When the reaction MoO2(acac)* + H2 → (MoO2(acac)·H2)* (with its H-H bond parted) on amorphous WO3 with 4.1 OH per nm² (a model of tungsten's native oxide), carrying the product of MoO2(acac)2 → MoO2(acac)* + acac* (1.46 nm² supercell) is calculated with r²SCAN+rVV10 (remark: one patch of a glass that a learned potential made; the precursor's own reaction is doubtful), the H-O distance at the transition state (a bond that the reaction forms, shorter of two) is 1.27 Å, the H-O distance at the transition state (a bond that the reaction forms, longer of two) is 1.31 Å, the H-H distance at the transition state (a bond that the reaction breaks) is 1.03 Å and the lower bound on the transition state's imaginary frequency is 1586 cm-1.